Crystal; Symmetry; Case; Theory; Remark; Result
triclinic ZnGa3ON3; P1, triclinic; V_N center, 1a position with (x, y, z) = (0.15, 0.33, 0.44); r2SCAN with HSE06 band edges; further charges may be stable; emission width at 300 K (electron capture at charge +3) 0.56 eV
tetragonal Mg2Zn3SeS4; I-4m2, tetragonal; -; r2SCAN with HSE06 band edges; -; "p type limit above valence band 0.08 eV; n type limit below conduction band 0.08 eV"
Cd4OS3; Pmn21; N on S's site, site 4b at 0.25 0.33 0.11; r2SCAN with HSE06 band edges; -; "unpaired electrons (charge 0) 1; unpaired electrons (charge -1) 0.00"
orthorhombic CuRhSiS4(101) surface; Imma, orthorhombic; top layer a half-occupied layer of Si, then Cu, from the bulk band edges; HSE; -; ionization energy 5.95 eV
monoclinic Pt2SnSe6; C2/m, monoclinic; -; HSE; -; computed layer band gap 1.72 eV
anti-K2NiF4-type Ca4Bi2O; -; Sn_Bi center, under the most favorable growth conditions for the defect; r2SCAN+rVV10 with HSE06 band edges; -; formation energy with Fermi level in mid gap 0.22 eV
orthorhombic Ba4GeSiS8(010) surface; Pmc21, orthorhombic; top layer Ba, then 2 S, from the bulk band edges; HSE; -; electron affinity 1.62 eV
hexagonal WCoP2(10-14) surface; P63/mmc, hexagonal; top layer P, then P and W2Co2; r²SCAN; -; work function 5.00 eV
bixbyite Dy2O3; -; Co_i center; r2SCAN with HSE06 band edges; -; "zero phonon line (hole capture at charge +1) 2.78 eV; relaxation energy (hole capture at charge +1) 1.29 eV; emission peak if radiative (hole capture at charge +1) 1.50 eV; emission width at 300 K (hole capture at charge +1) 0.67 eV"
cubic Zn4B6O13; I-43m, cubic; Ge_B center; r2SCAN with HSE06 band edges; -; "unpaired electrons (charge +1) 0.00; unpaired electrons (charge 0) 1; unpaired electrons (charge -1) 0.00"
tetragonal Er2Ge2O7; P41212, tetragonal; Sm_Er center, under the most favorable growth conditions for the defect; r2SCAN with HSE06 band edges; -; formation energy with Fermi level at valence band top (charge 0) 0.12 eV
monoclinic Sr2Bi2O2S3; C2/m, monoclinic; Eu_Bi center, under the most favorable growth conditions for the defect; r2SCAN with HSE06 band edges; -; formation energy with Fermi level in mid gap 0.60 eV